DFT results

With transition-state theory on r2SCAN+rVV10, we obtain for the etch step (*O)SiF3 + *Si-F → *O-*Si + SiF4(g) (SiF4 leaving, with a neighbour's F; once the site has reacted with 2 HF) on α-cristobalite SiO₂(101) with 4.9 F atoms per nm² (surface area of 1.63 nm² per cell) (remark: this method missed its lab check on barriers; a lower path may exist) a log10 of the barrier-crossing rate constant in s⁻¹ at 25 °C of -39.0, a log10 of the barrier-crossing rate constant in s⁻¹ at 250 °C of -17.2 and a log10 of the barrier-crossing rate constant in s⁻¹ at 600 °C of -5.5.

Calculations on the reaction SiH2* → Si* + H2(g) (elimination from an adsorbed fragment; the group's H leaves with one of its own H atoms) bridging the two atoms of one dimer (Si and Si) on otherwise bare Si(001)-(2×1) (A = 2.36 nm² per surface cell) with transition-state theory on RPBE//r2SCAN+rVV10 (remark: not checked against measurements; a higher saddle may lie on the way) yield a log₁₀ of the first-order rate constant for barrier crossing at 400 °C, in s⁻¹ of 3.1, a log₁₀ of the first-order rate constant for barrier crossing at 600 °C, in s⁻¹ of 5.8, a log₁₀ of the first-order rate constant for barrier crossing at 800 °C, in s⁻¹ of 7.5 and a log₁₀ of the first-order rate constant for barrier crossing at 1000 °C, in s⁻¹ of 8.6.

With transition-state theory on r2SCAN+rVV10, we obtain for the reaction SiH4(g) → SiH3* + H* (dissociative adsorption; SiH3 goes to the Ge atom and H to the Si atom) at two neighbouring rebonded atoms at a step's foot (bare Si and bare Ge) on otherwise H-covered Si(001)-2×1 with rebonded SB steps (4.73 nm² cell) (remark: this method missed its lab check on barriers) a log10 k_ads→TS (k in s⁻¹) at 800 °C of 11.7.